{"compound": "NaCa2InCl8", "space_group": "P2/m", "method": "r2SCAN+rVV10", "mean Bader basin volume (Na) [Å³]": 9.2, "mean Bader basin volume (Ca) [Å³]": 13.2, "mean Bader basin volume (In) [Å³]": 13.7, "mean Bader basin volume (Cl) [Å³]": 32.8}